HSE06 run on trigonal In₃BN₂P₂ (P3m1), under biaxial strain of -3.6% in the (0001) plane, other dimensions fixed finished: density of states within about 0.2 eV of the Fermi energy = 0.066 states/eV per atom
PBEsol run on monoclinic B₆As₅Sb (Pm) finished: formation enthalpy = 0.07 eV per atom
LDA run on trigonal AlGeP (P3m1) finished: threshold energy for strong absorption (10 per micrometer) = 2.187 eV, optical reflectance for 589 nm light = 38.26 %, index of refraction at 589 nm = 4.209, k at 589 nm = 0.369, index of refraction at 193 nm = 1.087, k at 193 nm = 2.637
r2SCAN run on monoclinic InAuAs₂ (C2/m), (001) biaxial strain, ε = -1.6% finished: longest As–neighbour distance in the first coordination sphere = 2.520 Å, ε_zz (z normal to the (001) plane) = 2.058 %
PBEsol run on orthorhombic Ta₅WCo₆ (Immm) finished: formation enthalpy = -0.16 eV per atom
PET-OMat-S (machine-learned potential) run on rhombohedral PbSrPBr (R3m) finished: K_0 = 20 GPa
MGGAC run on cubic SiSe₂ (Pa-3) finished: density of states within about 0.4 eV of the Fermi energy = 0.236 states/eV per atom
WC run on orthorhombic Sc₂Ti₆AsP₃ (Amm2) finished: density of states within about 0.4 eV of the Fermi energy = 0.799 states/eV per atom